DFT results

[HSE] orthorhombic Ba3 S7 Th1 [Imm2, No. 44]: calculated Eg = 2.9 eV
[GGA-PBEsol] tetragonal Ge2 Tc4 Zr1 [P4_2/mnm, No. 136]: enthalpy of formation = -0.4 eV per atom
[r²SCAN] orthorhombic Rh1 Si1 Ti1 [Pnma, No. 62], neutral Ti-site vacancy (V_{Ti}): change in total supercell magnetisation on introducing a vacancy = 0.00 μB
[HSE] triclinic Cu1 F1 Mg1 O4 S1 [P-1, No. 2]: calculated Eg = 4.1 eV
[r²SCAN+rVV10] triclinic Li3 O12 V4 [P-1, No. 2]: net spin moment = 0.0 μ_B/atom
[r²SCAN+rVV10] rhombohedral H1 Mg8 N6 Na2 P8 Rb1 Th6 [R3m, No. 160]: elongation of the equilibrium crystal shape = 1, area fraction of the dominant facet family in the Wulff shape = 83 %
[r²SCAN] tetragonal N1 Si1 Zr1 [P4/nmm, No. 129]: crystallographic density Dx = 5.36 g/cc, energy relative to the most stable decomposition products = 351 meV/atom, crystal binding energy relative to isolated atoms = 6.06 eV per atom, DOS at EF = 0.29 per eV per atom
[the RPA on parting layers (on PBEsol's orbitals, with r²SCAN+U+rVV10's spacing and relaxation)] CrOCl [Pmmn]: ACFDT-RPA exfoliation energy E_exf = 12.1 meV/Å^2
[a learned potential, on a structure that the potential relaxed and DFT didn't] orthorhombic Ir1 Ni1 Ta1 [Imm2, No. 44]: volume after relaxation with a machine-learning interatomic potential instead of DFT = 14.16 Å³ per atom, E_f (MLIP energy and geometry, not DFT-relaxed) = -0.435 eV per atom, MLP-predicted formation energy with respect to competing phases for a structure relaxed by the MLP only, without DFT = 90 meV/atom
[r²SCAN+U+rVV10] trigonal Ba2 F6 Ni1 [P-3m1, No. 164] (remark: the magnetic order is undecided): largest atomic magnetic moment = 1.74 μB, μ_0M_s = 0.00 T, min(E_non-FM) − EFM = 0.0 meV per magnetic atom; vs experiment: Ba2 F6 Ni1 (tetragonal, I4/mmm): ordered moment = 1.9 μB (for Ni, 4.2 K)
[r²SCAN] orthorhombic B6 Hf2 Rb1 [Pbcm, No. 57]: crystallographic density Dx = 5.83 g/cc, crystal binding energy relative to isolated atoms = 6.16 eV per atom, DOS at EF = 0.233 per eV per atom
[r²SCAN] orthorhombic Al1 Ba1 La1 O6 Ti1 [Pmmm, No. 47]: modulus of elasticity in shear = 118 GPa, modulus of elasticity = 294 GPa
[r²SCAN] monoclinic Ge3 Mn7 O20 [Cm, No. 8]: volume per atom = 12 Å³ per atom
[r²SCAN] tetragonal Ga3 Ir3 Pt1 Zn1(110) surface [P4mm, No. 99]: work function Φ = 5.1 eV
[r²SCAN] tetragonal Ge3 Pr3 Sm2(101) surface [I4cm, No. 108]: surface energy = 1.0 J/m^2
[r²SCAN+rVV10] tetragonal Ba1 O1 Sn1 Th1 [P4/nmm, No. 129]: enthalpy of formation = -1.9 eV per atom